Relaxed structures from a DFT study of these cases:
- an O vacancy with added N near the interface of amorphous HfO2 on amorphous SiO2
- an O vacancy near the interface of amorphous HfO2 on amorphous SiO2

They can include metastable forms and reference structures, such as a clean host or a free molecule. Learned potentials proposed many of the starting structures, and made any amorphous part.

A periodic cell (Hf40NO149Si35, charge +1), relaxed in r2SCAN:
225
Lattice="11 0 0 0 11 0 0 0 24.3671" pbc="T T T"
O 7.029 3.69 0.073
Hf 8.011 7.377 0.084
Si 7.981 2.362 0.158
Hf 3.265 10.737 0.239
O 0.76 8.659 0.485
O 1.164 3.273 0.581
O 7.012 1.243 0.908
Hf 4.308 7.579 0.923
O 9.302 2.797 1.046
Hf 10.572 4.644 1.105
O 6.223 8.027 1.234
O 1.546 0.244 1.288
Hf 10.769 10.281 1.261
O 8.699 5.8 1.357
O 9.007 8.699 1.4
Hf 7.255 10.092 1.483
O 3.933 0.864 1.871
O 3.39 9.258 1.879
O 9.049 0.152 1.961
Hf 2.191 2.094 2.072
O 0.61 5.869 2.306
O 4.149 3.342 2.491
O 3.379 6.693 2.493
Hf 5.636 1.936 2.646
O 7.355 2.996 2.912
O 5.798 10.798 2.904
O 0.202 1.574 2.994
Hf 7.82 4.963 3.022
O 0.192 9.098 2.964
Hf 9.258 1.91 3.074
O 9.764 4.156 3.187
Hf 1.608 7.614 3.252
O 7.569 9.236 3.34
Hf 9.319 8.299 3.429
O 1.643 3.541 3.473
O 5.893 5.513 3.475
Hf 3.675 10.445 3.504
Hf 3.92 5.031 3.639
O 2.537 1.012 3.916
O 8.246 6.66 4.147
Hf 0.34 4.968 4.33
O 8.211 0.644 4.367
O 10.88 7.089 4.44
O 2.719 8.762 4.496
O 5.446 1.688 4.62
O 2.147 5.963 4.648
Hf 6.632 10.226 4.844
Hf 1.136 2.006 4.999
O 9.978 2.422 5.202
O 4.631 10.236 5.236
O 3.884 3.901 5.338
O 7.455 4.435 5.309
O 6.134 8.282 5.4
O 9.302 9.047 5.353
O 4.496 6.33 5.542
Hf 6.535 6.328 5.464
O 0.288 0.214 5.692
O 1.204 3.845 5.95
O 10.085 5.276 5.952
Hf 9.215 0.408 6.098
Hf 4.118 8.396 6.143
Hf 4.545 2.224 6.313
Hf 9.851 7.306 6.264
Hf 8.862 3.71 6.436
O 2.531 1.642 6.553
Hf 2.738 5.154 6.601
O 7.303 10.743 6.692
O 7.992 6.735 6.968
O 8.472 1.888 7.227
O 0.482 8.037 7.155
Hf 0.84 10.078 7.216
O 3.125 7.016 7.438
O 2.797 9.716 7.372
O 4.919 0.609 7.572
O 6.005 2.922 7.613
O 9.82 10.342 7.758
O 3.496 3.699 7.948
O 5.104 8.719 7.911
O 1.191 5.508 8.049
O 5.781 5.769 8.217
Hf 6.813 1.024 8.275
O 9.006 4.361 8.36
Hf 2.073 2.147 8.502
O 0.944 0.454 8.66
Hf 1.703 7.45 8.823
Hf 7.783 6.045 8.899
Hf 4.109 10.309 8.968
O 0.249 2.903 9.068
Hf 5.125 4.028 9.292
O 9.743 6.664 9.266
Hf 10.815 4.868 9.395
Hf 4.939 7.359 9.391
O 3.418 1.231 9.564
O 0.466 8.986 9.589
O 6.159 10.445 9.585
O 8.461 1.165 9.694
O 3.215 8.499 9.685
Hf 10.136 10.863 9.733
O 6.98 7.608 9.822
O 3.771 5.821 9.984
O 5.96 2.23 10.118
N 1.306 3.362 10.128
O 6.967 4.606 10.164
O 1.037 6.309 10.543
Hf 7.978 2.9 10.699
O 9.083 9.355 10.669
Hf 10.414 7.795 10.94
O 9.776 3.805 11.012
Hf 7.083 9.367 11.027
O 3.911 3.648 11.058
O 10.807 0.841 11.259
O 5.156 8.328 11.332
O 3.985 10.589 11.301
Hf 4.182 1.67 11.492
Hf 2.619 5.139 11.558
Hf 0.216 2.61 11.888
O 9.024 6.679 11.908
O 7.301 10.913 12.2
Si 4.228 9.311 12.262
O 2.355 1.827 12.387
O 7.827 2.442 12.555
O 0.36 7.993 12.624
O 1.106 4.35 12.916
O 5.408 1.583 13.001
O 3.538 5.991 13.046
O 7.298 8.207 13.011
O 2.928 8.752 13.03
Si 6.969 1.181 13.137
Si 8.425 7.039 13.342
O 5.258 9.727 13.474
O 0.328 2.074 13.834
Si 1.783 1.394 13.877
O 1.639 10.811 13.945
O 7.726 5.815 14.121
O 9.678 4.135 14.241
Si 0.077 7.584 14.159
Si 6.231 8.675 14.209
Si 0.282 4.504 14.392
Si 4.369 6.073 14.436
O 9.473 7.75 14.36
Si 2.221 9.388 14.367
O 5.424 7.32 14.51
O 5.069 4.615 14.613
O 0.465 6.094 14.573
O 7.41 0.895 14.658
O 2.82 1.949 14.959
O 1.017 8.552 15.028
Si 8.43 4.733 15.116
O 7.15 9.367 15.343
O 3.349 9.532 15.497
O 7.244 3.788 15.724
O 0.763 3.908 15.812
O 3.492 6.307 15.791
Si 7.783 10.829 15.792
Si 5.629 3.887 15.964
O 9.367 10.943 16.154
O 4.99 2.421 16.258
O 9.151 5.444 16.373
Si 3.445 1.969 16.451
O 0.419 1.46 16.862
Si 3.45 9.982 17.037
Si 0.968 2.99 17.124
O 7.111 0.207 17.202
O 3.173 0.557 17.169
O 5.092 4.789 17.221
O 2.574 3.002 17.348
Si 4.191 6.15 17.258
Si 10.099 0.678 17.416
O 4.968 9.824 17.44
O 5.266 7.311 17.587
Si 8.958 5.724 17.945
O 2.528 9.041 17.958
O 9.235 1.833 18.19
O 7.612 6.516 18.185
Si 6.25 10.313 18.212
O 3.049 6.393 18.384
O 0.227 3.501 18.48
O 10.208 6.594 18.462
O 10.402 10.574 18.567
Si 6.443 7.446 18.685
O 6.996 8.964 18.703
O 8.77 4.35 18.759
Si 2.638 7.839 19.042
Si 9.746 3.115 19.05
O 5.92 0.218 19.495
O 1.216 7.672 19.726
Si 10.679 7.26 19.848
Si 9.887 10.217 20.066
O 5.946 6.991 20.165
O 3.705 8.316 20.182
O 9.853 8.61 20.213
O 8.414 10.8 20.378
Si 6.992 0.513 20.656
O 9.673 2.856 20.665
O 7.18 2.103 20.762
O 10.47 6.175 21.046
Si 4.744 7.503 21.126
O 10.914 10.9 21.127
Si 8.341 2.849 21.598
O 3.909 6.272 21.759
O 7.798 4.319 21.994
O 6.339 10.977 22.024
O 5.407 8.489 22.254
O 1.035 7.499 22.547
Si 0.414 0.319 22.592
O 0.962 1.862 22.604
Si 10.661 6.576 22.606
O 5.184 4.199 22.677
O 2.573 4.099 22.803
Si 3.862 5.117 22.906
O 1.722 10.273 22.939
O 8.516 2.038 23.017
Si 6.106 9.746 23.004
Si 6.675 4.62 23.133
O 9.419 7.443 23.116
Si 1.932 2.796 23.527
O 6.744 6.159 23.54
Si 1.593 8.651 23.491
O 10.795 5.339 23.654
O 7.478 9.36 23.792
O 10.403 10.984 23.78
O 3.175 8.586 23.85
O 3.042 1.786 24.146
O 3.928 5.88 24.327
O 5.218 10.281 24.27

A periodic cell (Hf40NO149Si35, charge +2, net moment 1 μB), relaxed in r2SCAN:
225
Lattice="11 0 0 0 11 0 0 0 24.3671" pbc="T T T"
O 7.037 3.659 0.101
Hf 8.025 7.353 0.077
Si 8.013 2.343 0.157
Hf 3.265 10.691 0.233
O 0.788 8.602 0.463
O 1.18 3.264 0.573
O 7.049 1.205 0.893
Hf 4.33 7.544 0.925
O 9.331 2.783 1.045
Hf 10.592 4.633 1.094
Hf 10.785 10.211 1.215
O 1.541 0.21 1.294
O 8.719 5.754 1.313
O 6.245 8.014 1.256
O 9.035 8.661 1.405
Hf 7.294 10.057 1.482
O 3.952 0.812 1.851
O 3.384 9.209 1.883
O 9.107 0.135 1.959
Hf 2.228 2.076 2.036
O 0.607 5.867 2.327
O 4.176 3.283 2.428
O 3.39 6.655 2.498
Hf 5.673 1.887 2.57
O 7.386 2.943 2.89
O 5.829 10.763 2.877
O 0.259 1.655 3.004
Hf 7.812 4.919 2.957
O 0.221 9.06 2.957
Hf 9.293 1.896 3.061
O 9.773 4.15 3.189
Hf 1.641 7.593 3.259
O 5.863 5.453 3.429
Hf 9.36 8.267 3.441
O 7.629 9.236 3.352
O 1.773 3.591 3.459
Hf 3.688 10.417 3.49
Hf 3.857 4.935 3.589
O 2.568 1 3.886
O 8.238 6.628 4.055
Hf 0.345 4.966 4.334
O 8.256 0.626 4.367
O 10.894 7.068 4.49
O 2.732 8.749 4.512
O 5.512 1.66 4.564
O 2.162 5.95 4.665
Hf 6.659 10.224 4.821
Hf 1.166 2.006 4.954
O 10.006 2.409 5.197
O 4.659 10.234 5.214
O 7.441 4.412 5.262
Hf 6.525 6.328 5.335
O 3.939 3.917 5.351
O 6.146 8.286 5.362
O 9.345 9.002 5.387
O 4.516 6.337 5.61
O 0.345 0.204 5.686
O 1.238 3.826 5.948
O 10.087 5.25 5.968
Hf 9.273 0.391 6.081
Hf 4.139 8.397 6.149
Hf 4.622 2.21 6.224
Hf 9.855 7.276 6.323
Hf 8.84 3.695 6.398
O 2.629 1.626 6.465
Hf 2.756 5.173 6.616
O 7.361 10.696 6.683
O 7.915 6.664 6.934
O 8.513 1.862 7.209
O 0.492 7.987 7.222
Hf 0.894 10 7.167
O 2.862 9.793 7.286
O 4.976 0.622 7.524
O 3.091 7.039 7.476
O 6.069 2.897 7.586
O 9.879 10.336 7.762
O 5.117 8.7 7.93
O 3.497 3.702 7.958
O 1.18 5.471 8.125
Hf 6.879 0.953 8.232
O 8.954 4.346 8.329
Hf 2.146 2.049 8.371
O 5.615 5.738 8.405
O 1.021 0.394 8.629
O 0.38 2.974 8.94
Hf 7.68 6.033 8.875
Hf 4.14 10.345 8.927
Hf 1.74 7.372 8.978
Hf 5.186 3.876 9.221
O 9.634 6.668 9.226
Hf 10.684 4.899 9.377
Hf 4.854 7.401 9.434
O 3.497 1.29 9.533
O 3.179 8.671 9.643
O 6.169 10.434 9.565
O 8.491 1.102 9.67
O 0.445 8.923 9.666
Hf 10.197 10.78 9.723
O 6.919 7.586 9.848
N 1.252 3.257 9.986
O 5.984 2.172 10.144
O 6.999 4.52 10.125
O 3.326 6.178 10.078
O 0.819 6.211 10.633
Hf 7.998 2.822 10.672
O 9.053 9.357 10.684
O 3.904 3.763 10.956
O 9.797 3.762 10.952
Hf 10.326 7.75 10.968
Hf 7.058 9.367 11.033
O 10.864 0.95 11.133
O 5.107 8.393 11.337
O 3.961 10.682 11.355
Hf 4.168 1.741 11.489
Hf 2.576 5.179 11.631
Hf 0.144 2.614 12.037
O 8.939 6.665 11.951
O 7.232 10.918 12.201
Si 4.19 9.373 12.28
O 2.301 1.989 12.365
O 7.917 2.397 12.548
O 0.292 8.039 12.62
O 5.422 1.693 12.971
O 1.038 4.371 12.98
O 7.238 8.23 13.036
O 2.908 8.723 13.016
Si 6.961 1.203 13.137
O 3.527 5.976 13.098
Si 8.359 7.06 13.383
O 5.2 9.766 13.514
Si 1.835 1.46 13.883
O 0.285 1.911 13.869
O 1.968 10.887 13.938
O 9.677 4.189 14.244
O 7.687 5.837 14.184
Si 0.019 7.69 14.168
Si 6.175 8.707 14.241
O 9.416 7.796 14.377
Si 2.272 9.386 14.377
Si 0.255 4.637 14.454
Si 4.364 6.074 14.487
O 5.389 7.34 14.537
O 0.467 6.216 14.615
O 7.358 0.915 14.664
O 5.085 4.628 14.654
O 2.815 2.168 14.92
O 0.931 8.729 14.982
Si 8.413 4.746 15.15
O 7.099 9.399 15.37
O 3.365 9.341 15.547
O 7.245 3.786 15.763
O 0.75 3.954 15.821
O 3.469 6.284 15.828
Si 7.735 10.862 15.813
Si 5.629 3.899 16.011
O 9.32 10.982 16.159
O 4.975 2.436 16.292
Si 3.417 2.009 16.422
O 9.173 5.436 16.391
O 0.373 1.503 16.851
O 3.086 0.534 16.961
Si 3.416 9.963 17.034
Si 0.94 3.019 17.134
O 7.062 0.255 17.216
O 5.096 4.81 17.263
Si 4.184 6.167 17.292
Si 10.063 0.713 17.419
O 2.544 2.989 17.374
O 4.912 9.896 17.518
O 5.248 7.351 17.575
Si 8.949 5.75 17.956
O 2.493 9.078 18.008
O 7.606 6.563 18.135
O 9.207 1.868 18.203
Si 6.225 10.36 18.246
O 3.047 6.42 18.416
O 0.197 3.544 18.479
O 10.205 6.615 18.461
O 10.377 10.597 18.555
Si 6.437 7.481 18.665
O 6.981 9.002 18.697
O 8.74 4.387 18.787
Si 9.723 3.15 19.06
Si 2.626 7.864 19.078
O 5.921 0.251 19.539
O 1.204 7.684 19.754
Si 10.667 7.272 19.853
O 5.947 7.002 20.139
Si 9.885 10.227 20.058
O 3.697 8.324 20.219
O 9.834 8.62 20.207
O 8.424 10.826 20.395
Si 7.005 0.535 20.689
O 9.682 2.883 20.673
O 7.186 2.126 20.794
O 10.452 6.171 21.035
Si 4.759 7.498 21.126
O 10.943 10.887 21.104
Si 8.36 2.865 21.614
O 3.945 6.253 21.764
O 7.82 4.329 22.038
O 6.365 10.985 22.059
O 5.441 8.477 22.25
O 1.057 7.458 22.526
Si 0.435 0.288 22.573
O 0.981 1.831 22.601
Si 10.674 6.551 22.595
O 5.196 4.169 22.697
O 2.589 4.072 22.79
Si 3.875 5.094 22.905
O 1.742 10.236 22.93
O 8.552 2.036 23.02
Si 6.123 9.734 23.01
O 9.438 7.421 23.12
Si 6.678 4.601 23.163
Si 1.943 2.776 23.517
Si 1.622 8.606 23.468
O 10.819 5.314 23.642
O 6.723 6.139 23.582
O 3.202 8.549 23.842
O 7.496 9.341 23.801
O 10.416 10.938 23.751
O 3.039 1.762 24.166
O 3.924 5.85 24.333
O 5.222 10.252 24.274

A periodic cell (Hf40NO149Si35, charge +4, net moment 1 μB), relaxed in r2SCAN:
225
Lattice="11 0 0 0 11 0 0 0 24.3671" pbc="T T T"
Hf 8.016 7.409 0.029
O 6.995 3.683 0.106
Si 7.987 2.384 0.162
Hf 3.253 10.701 0.222
O 1.165 3.293 0.546
O 0.822 8.592 0.48
Hf 4.334 7.575 0.879
O 7.063 1.247 0.972
O 9.284 2.845 1.076
Hf 10.586 4.643 1.064
Hf 10.743 10.201 1.146
O 6.236 8.075 1.249
O 1.494 0.239 1.295
O 8.714 5.846 1.339
O 9.008 8.733 1.388
Hf 7.231 10.075 1.485
O 3.929 0.858 1.857
O 3.366 9.256 1.866
O 9.16 0.182 2.031
Hf 2.209 2.075 1.976
O 0.599 5.867 2.306
O 4.097 3.37 2.526
O 3.4 6.703 2.466
Hf 5.606 1.95 2.594
O 0.224 1.752 2.945
O 7.322 3.046 2.937
O 0.198 9.098 2.933
O 5.76 10.786 2.914
Hf 7.842 5.03 2.958
Hf 9.133 1.951 3.079
O 9.711 4.186 3.219
Hf 1.601 7.612 3.18
O 7.566 9.248 3.343
O 1.427 3.434 3.421
Hf 9.332 8.338 3.418
O 5.934 5.573 3.488
Hf 3.647 10.439 3.495
Hf 3.986 5.118 3.639
O 2.492 1.008 3.871
O 8.27 6.668 4.179
Hf 0.279 5.005 4.328
O 8.123 0.666 4.373
O 10.88 7.11 4.431
O 2.721 8.729 4.483
O 5.443 1.701 4.567
O 2.144 5.89 4.588
Hf 6.583 10.223 4.832
Hf 1.11 1.971 4.998
O 9.929 2.371 5.168
O 3.844 3.89 5.31
O 9.29 9.098 5.348
O 4.574 10.28 5.284
O 7.37 4.424 5.449
O 6.073 8.297 5.399
O 4.483 6.31 5.534
Hf 6.533 6.335 5.474
O 0.259 0.205 5.705
O 1.167 3.816 5.926
O 10.054 5.283 5.954
Hf 9.174 0.403 6.08
Hf 4.07 8.382 6.139
Hf 4.548 2.262 6.208
Hf 9.792 7.311 6.229
Hf 8.855 3.694 6.44
O 2.576 1.6 6.472
Hf 2.685 5.122 6.601
O 7.209 10.765 6.709
O 7.962 6.782 6.983
O 0.42 7.994 7.149
O 8.452 1.878 7.239
Hf 0.769 10.016 7.224
O 3.053 6.992 7.399
O 2.73 9.677 7.433
O 4.838 0.526 7.562
O 5.914 2.799 7.65
O 9.768 10.364 7.768
O 3.451 3.679 7.94
O 5.051 8.677 7.945
O 1.159 5.47 8.101
O 5.758 5.732 8.215
Hf 6.831 0.994 8.333
Hf 2.144 2 8.396
O 8.995 4.354 8.365
O 0.924 0.442 8.647
Hf 1.649 7.406 8.808
O 0.413 3.003 8.935
Hf 7.753 6.039 8.89
Hf 4.059 10.151 9.067
Hf 5.088 3.996 9.318
O 9.714 6.658 9.295
Hf 4.939 7.288 9.42
O 3.562 1.173 9.455
Hf 10.725 4.898 9.457
O 0.437 8.981 9.559
O 6.122 10.425 9.605
O 8.437 1.159 9.697
O 3.173 8.389 9.723
Hf 10.109 10.836 9.743
O 6.966 7.579 9.84
N 1.271 3.235 10.002
O 3.791 5.75 10.01
O 5.954 2.215 10.157
O 6.945 4.586 10.157
O 1.018 6.273 10.588
Hf 7.961 2.897 10.718
O 9.069 9.351 10.693
O 3.845 3.587 11.041
O 9.81 3.757 10.985
Hf 10.414 7.807 10.984
Hf 7.069 9.348 11.076
O 10.818 0.941 11.155
O 5.135 8.329 11.305
O 3.874 10.54 11.306
Hf 4.169 1.627 11.496
Hf 2.646 5.135 11.631
O 9.056 6.682 11.947
Hf 0.161 2.579 12.095
O 7.298 10.941 12.171
O 2.286 1.851 12.348
Si 4.197 9.267 12.277
O 7.843 2.451 12.573
O 0.336 8.119 12.643
O 5.395 1.586 12.975
O 1.122 4.315 12.965
O 7.307 8.213 13.021
Si 6.964 1.188 13.14
O 3.594 5.948 13.066
O 2.962 8.622 13.073
Si 8.438 7.046 13.38
O 5.266 9.723 13.432
Si 1.86 1.374 13.896
O 0.31 1.84 13.896
O 2.015 10.804 13.962
O 7.762 5.802 14.136
O 9.745 4.151 14.216
Si 0.074 7.691 14.184
Si 6.224 8.681 14.225
Si 0.318 4.613 14.447
O 9.471 7.784 14.394
Si 2.346 9.319 14.434
Si 4.422 6.044 14.471
O 0.525 6.194 14.532
O 5.447 7.31 14.494
O 5.138 4.6 14.626
O 7.378 0.9 14.652
O 2.845 2.13 14.892
O 1.01 8.664 15.048
Si 8.468 4.712 15.124
O 7.117 9.39 15.357
O 3.474 9.311 15.569
O 7.294 3.76 15.732
O 0.799 3.949 15.819
O 3.523 6.271 15.801
Si 7.739 10.858 15.817
Si 5.677 3.877 15.994
O 9.316 10.987 16.175
O 5.01 2.419 16.262
Si 3.454 1.989 16.399
O 9.215 5.416 16.365
O 0.389 1.498 16.845
O 3.119 0.511 16.928
Si 0.978 3.004 17.135
Si 3.436 9.945 17.061
O 7.012 0.259 17.185
O 5.146 4.798 17.236
Si 4.239 6.161 17.271
Si 10.082 0.711 17.425
O 2.584 2.965 17.355
O 5.31 7.343 17.537
O 4.881 9.864 17.667
Si 8.989 5.738 17.933
O 2.455 9.058 17.977
O 7.652 6.556 18.13
O 9.239 1.855 18.238
Si 6.246 10.36 18.266
O 3.102 6.423 18.392
O 10.247 6.606 18.433
O 0.241 3.531 18.482
O 10.393 10.578 18.543
Si 6.487 7.492 18.639
O 7.048 9.011 18.664
O 8.784 4.382 18.774
Si 9.765 3.15 19.07
Si 2.642 7.854 19.052
O 5.98 0.262 19.557
Si 10.694 7.261 19.828
O 1.24 7.636 19.762
Si 9.912 10.215 20.046
O 5.978 7.046 20.123
O 3.71 8.351 20.187
O 9.87 8.61 20.2
O 8.467 10.825 20.44
Si 7.055 0.563 20.699
O 9.722 2.916 20.695
O 7.234 2.154 20.794
O 10.449 6.17 21.024
Si 4.777 7.539 21.091
O 10.992 10.881 21.074
Si 8.392 2.9 21.621
O 3.963 6.299 21.749
O 6.386 0.052 22.078
O 7.844 4.36 22.062
O 5.444 8.524 22.237
Si 0.443 0.305 22.54
O 1.062 7.461 22.527
O 0.99 1.845 22.587
Si 10.669 6.567 22.569
O 5.199 4.202 22.672
O 2.594 4.104 22.775
Si 3.881 5.131 22.872
O 8.555 2.071 23.044
Si 6.117 9.786 22.991
O 1.74 10.254 22.952
O 9.453 7.46 23.114
Si 6.674 4.628 23.154
Si 1.94 2.809 23.488
Si 1.627 8.611 23.458
O 10.787 5.332 23.634
O 6.721 6.165 23.595
O 10.401 10.95 23.707
O 3.212 8.58 23.822
O 7.483 9.391 23.805
O 3.017 1.796 24.19
O 3.93 5.88 24.311
O 5.216 10.299 24.275

A periodic cell (Hf40NO149Si35, charge +4, net moment 1 μB), relaxed in r2SCAN:
225
Lattice="11 0 0 0 11 0 0 0 24.3671" pbc="T T T"
Hf 8.005 7.339 0.074
Si 7.978 2.33 0.19
O 6.969 3.629 0.186
Hf 3.226 10.697 0.205
O 0.721 8.579 0.454
O 1.145 3.258 0.576
O 7.037 1.171 0.919
Hf 4.32 7.561 0.878
O 9.308 2.787 1.052
Hf 10.601 4.653 1.112
Hf 10.767 10.185 1.234
O 1.533 0.181 1.321
O 8.727 5.737 1.298
O 6.232 8.041 1.268
O 9.025 8.627 1.418
Hf 7.292 10.023 1.487
O 3.945 0.79 1.83
O 3.33 9.162 1.916
O 9.104 0.122 1.992
Hf 2.224 2.07 2.004
O 4.178 3.258 2.365
O 0.59 5.902 2.377
Hf 5.678 1.857 2.518
O 3.419 6.645 2.482
O 7.394 2.898 2.91
Hf 7.808 4.876 2.912
O 5.832 10.731 2.869
O 0.27 1.675 3.002
O 0.22 9.01 2.982
Hf 9.296 1.886 3.054
O 9.78 4.155 3.215
Hf 1.69 7.589 3.253
O 1.792 3.617 3.422
O 5.867 5.403 3.425
O 7.663 9.213 3.372
Hf 3.852 4.896 3.512
Hf 9.373 8.207 3.461
Hf 3.694 10.41 3.467
O 2.597 1.016 3.884
O 8.226 6.578 4.022
O 8.279 0.605 4.395
Hf 0.344 4.97 4.374
O 5.533 1.627 4.526
O 10.884 7.024 4.594
O 2.711 8.757 4.581
O 2.187 5.955 4.653
Hf 6.686 10.197 4.806
Hf 1.178 2.028 4.91
O 10.003 2.409 5.202
O 4.693 10.205 5.179
O 3.98 3.907 5.305
O 7.474 4.371 5.255
Hf 6.561 6.283 5.309
O 6.196 8.255 5.38
O 9.374 8.955 5.424
O 0.351 0.213 5.633
O 4.543 6.335 5.621
O 1.305 3.828 5.907
Hf 9.303 0.326 6.058
Hf 4.641 2.192 6.15
Hf 4.22 8.397 6.138
O 10.126 5.195 6.16
Hf 8.836 3.635 6.402
Hf 9.919 7.275 6.423
O 2.626 1.576 6.452
Hf 2.853 5.21 6.551
O 7.424 10.61 6.688
O 7.939 6.589 6.948
Hf 1.074 9.994 7.006
O 8.556 1.786 7.226
O 0.629 8.023 7.246
O 2.997 9.823 7.222
O 5.04 0.621 7.475
O 6.121 2.894 7.471
O 3.276 7.03 7.592
O 9.979 10.162 7.743
O 3.517 3.71 7.92
O 5.193 8.774 7.933
O 1.31 5.525 8.016
Hf 6.904 0.903 8.174
Hf 2.156 2.091 8.297
O 5.649 5.729 8.404
O 8.884 4.128 8.49
O 1.142 0.248 8.61
O 0.451 2.936 8.715
Hf 7.716 6.04 8.901
Hf 4.165 10.395 8.906
Hf 1.813 7.335 8.996
Hf 5.263 3.849 9.108
Hf 10.819 4.744 9.106
O 9.734 6.599 9.061
Hf 4.874 7.432 9.361
O 3.605 1.433 9.482
O 3.19 8.737 9.593
O 6.231 10.485 9.557
Hf 10.306 10.573 9.575
O 8.776 1.026 9.674
O 6.954 7.619 9.79
O 0.499 8.784 9.816
O 6.223 2.178 10.002
O 7.017 4.549 10.152
O 3.339 6.297 10.239
Hf 8.212 2.904 10.307
O 0.846 5.902 10.542
N 1.067 2 10.699
O 9.142 9.23 10.669
O 3.986 3.828 10.827
Hf 10.343 7.506 10.921
O 0.279 1.18 10.983
O 10.004 3.794 10.95
Hf 7.123 9.381 10.977
O 5.131 8.49 11.238
O 3.994 10.795 11.275
Hf 4.326 1.829 11.434
Hf 2.636 5.167 11.653
O 8.807 6.543 11.826
O 7.428 10.949 12.135
Si 4.192 9.456 12.17
O 2.631 2.296 12.434
O 8.271 2.44 12.386
O 0.394 7.458 12.578
O 5.715 1.859 12.814
Hf 10.157 3.25 12.872
O 7.172 8.225 12.925
O 2.864 8.841 12.854
Si 7.199 1.27 13.005
O 3.427 6 13.195
Si 8.267 7.038 13.248
O 0.76 4.486 13.394
O 5.19 9.845 13.421
O 0.264 1.832 13.533
Si 1.872 1.652 13.736
O 2.183 0.091 13.777
O 7.611 5.828 14.091
Si 10.99 7.702 14.113
O 9.373 7.801 14.149
Si 6.157 8.779 14.152
Si 2.22 9.547 14.193
O 7.621 1.047 14.538
Si 4.324 6.168 14.548
O 5.35 7.437 14.499
O 9.608 4.312 14.606
O 0.734 9.045 14.568
O 5.055 4.726 14.7
Si 0.254 4.889 14.916
O 2.505 2.371 15.012
O 0.39 6.463 15.087
O 7.144 9.503 15.194
Si 8.192 4.949 15.318
O 3.157 9.283 15.461
Si 7.775 10.94 15.715
O 7.143 3.858 15.856
O 3.506 6.386 15.931
Si 5.507 3.913 16.042
O 4.861 2.435 16.147
O 0.615 4.093 16.23
O 9.322 10.965 16.194
Si 3.312 2.026 16.392
O 8.793 5.865 16.465
O 3.08 0.502 16.8
O 0.337 1.507 16.905
Si 3.377 9.931 16.929
O 6.943 0.337 17.025
O 4.951 4.718 17.338
O 4.912 9.785 17.305
Si 0.936 2.959 17.378
Si 4.261 6.199 17.378
Si 10.053 0.665 17.478
O 2.544 2.914 17.507
O 5.535 7.181 17.534
O 2.515 9.149 18.032
Si 8.956 5.811 18.085
Si 6.189 10.361 18.061
O 9.169 1.78 18.276
O 10.338 6.533 18.449
O 3.205 6.58 18.53
O 7.046 9.056 18.497
O 8.821 4.294 18.567
O 10.38 10.53 18.578
O 0.245 3.341 18.778
O 7.785 6.593 18.79
Si 6.526 7.547 18.763
Si 9.68 3.066 19.131
Si 2.636 7.985 19.159
O 5.872 0.208 19.385
O 1.196 7.739 19.756
Si 10.688 7.249 19.858
Si 9.822 10.17 20.068
O 5.845 7.269 20.192
O 9.79 8.561 20.195
O 8.347 10.768 20.347
O 3.585 8.473 20.392
Si 6.902 0.442 20.605
O 9.502 2.893 20.727
O 7.043 2.031 20.814
O 10.473 6.135 21.028
O 10.832 10.86 21.14
Si 4.648 7.564 21.221
Si 8.178 2.811 21.647
O 3.887 6.227 21.724
O 6.223 10.81 21.921
O 7.646 4.273 22.078
O 1.014 7.477 22.51
O 5.345 8.363 22.471
Si 0.352 0.289 22.59
O 0.896 1.832 22.598
Si 10.654 6.537 22.588
O 2.494 4.074 22.766
O 5.083 4.15 22.8
Si 3.771 5.102 22.899
O 1.669 10.251 22.936
O 8.433 1.992 23.043
Si 6.075 9.696 23.041
O 9.377 7.371 23.083
Si 6.567 4.572 23.254
Si 1.871 2.774 23.499
Si 1.559 8.622 23.464
O 10.828 5.33 23.665
O 6.646 6.1 23.701
O 7.478 9.349 23.801
O 10.363 10.952 23.799
O 3.135 8.596 23.857
O 2.974 1.757 24.152
O 3.788 5.897 24.307
O 5.196 10.275 24.292
